Calculations on La2Sc4Bi2S [Cm] with r2SCAN+D3(BJ) yield a formation enthalpy of -0.89 eV per atom.

With DFT-PBEsol, we obtain for Ca1 Ge2 O7 Ti1 [C2] a harmonic mean of the directional hole effective masses of 2.116 mₑ.

Calculations on Co3 Sb4 Sr2 [P-4m2] with DFT (r2SCAN) yield a crystal density of 6.692 g/cm3, a ⟨dNN⟩ of 2.694 Å, a unit-cell edge length a of 4.398 Å, a c of 10.77 Å and a ⟨d⟩ from the Co site to its 4 NNs of 2.486 Å.

Calculations on K2PtF6 [P-3m1] with SCAN yield a theoretical minimum direct band gap of 3.238 eV.

Calculations on Ba2 Bi1 Cl1 [R-3m] with DFT-PBEsol yield a bulk elastic modulus of 21 GPa.

With hybrid DFT (HSE06), we obtain for Hf1 Mg4 O8 Ti1 [P-1] a theoretical band gap Eg of 4.62 eV.

With DFT (r2SCAN), we obtain for Fe4 Ga1 Ir2 Si1 [P-4m2] a DOS within ~0.2 eV of EF of 0.525 states/eV per atom, a spin polarization near the Fermi level of -27.21 %, an isotropic shear modulus μ (Hill approximation) of 59.56 GPa, a polycrystalline Young's modulus (Hill) of 163.2 GPa, a C11 of 336.9 GPa and a C12 of 87.56 GPa.

Calculations on Ir1 O1 Sr6 [P-31m] with r2SCAN+SOC yield a cell volume per atom of 40.3 Å³/atom.